Computed values

We ran r2SCAN+SOC on orthorhombic GaBNAs [No. 26] and found that its volume is 13 Å³/atom. When rhombohedral ScIr$_2$Ga$_4$ [No. 166] is calculated with HSE12s, the volume is 16 Å³/atom. We ran PET-MAD-S 1.6 (machine-learned potential) on A15 V$_3$Ga and found that its volume is 13 Å³/atom. We ran r2SCAN on Ba2MnH7 [Cm] and found that its volume is 13 Å³/atom. When cubic LaAgZnIn [No. 216] is calculated with r2SCAN, the volume is 23 Å³/atom. When AgCuZnSiS4 [I-4] is calculated with PBEsol, the volume is 19 Å³/atom. We ran PET-MAD-S 1.6 (machine-learned potential) on tetragonal Ca$_2$NF [No. 141] and found that its volume is 15 Å³/atom. When tetragonal ordered Sc$_{0.5}$In$_{0.5}$N [No. 115] is calculated with HSE06, the volume is 15 Å³/atom. When rhombohedral Cu$_3$Si$_2$ [No. 166] is calculated with r2SCAN, the volume is 12 Å³/atom. When RuAl7 [Pmmm] is calculated with GAM, the volume is 15 Å³/atom. When trigonal Rh$_3$Zn$_2$Sb [No. 164] is calculated with r2SCAN+SOC, the volume is 15 Å³/atom. We ran SCAN on trigonal Mg$_6$Ir$_2$Cu [No. 164] and found that its volume is 16 Å³/atom. When monoclinic BaHBrCl [No. 6] (at 4 GPa) is calculated with PBEsol, the volume is 23 Å³/atom. When trigonal Ag$_2$CuAl$_9$ [No. 164] is calculated with r2SCAN, the volume is 16 Å³/atom. We ran PBEsol+D3(BJ) on tetragonal ordered Ba$_{0.5}$Ca$_{0.5}$Te [No. 123] and found that its volume is 36 Å³/atom. When tetragonal Cs$_2$Na$_2$OI$_2$ [No. 139] is calculated with MACE-MPA-0 (machine-learned potential), the volume is 36 Å³/atom.